First-principles data

magnesium nickel boride (Mg₂Ni₃B) (#166), neutral Ni on the Mg site, 24-atom supercell; HISS; near-Fermi-level density of states (DOS, window half-width ≈ 0.4 eV) 0.334 states/eV per atom
Ti8Al3Ga3 (C2/m); PBEsol; near-Fermi-level density of states (DOS, window half-width ≈ 0.4 eV) 0.607 states/eV per atom; polycrystalline shear modulus in the Voigt-Reuss-Hill approximation 100.9 GPa; Hill Young's modulus E_H 239.3 GPa; Γ-point frequency of the computational cell's topmost phonon branch 452.0 1/cm; Ti₄Al₃–Ti₄Ga₃ mixing energy (P6/mmm endmembers as reference) -10.62 meV per atom; Hill-averaged Poisson ratio 0.186
silver oxide (AgO) (#131); N12; near-Fermi-level density of states (DOS, window half-width ≈ 0.4 eV) 0.512 states/eV per atom
Hf₂NbS₃Te₃ (#156), neutral vacancy on the Hf sublattice (next to 6 S), 36-atom supercell; rVV10; near-Fermi-level density of states (DOS, window half-width ≈ 0.4 eV) 0.612 states/eV per atom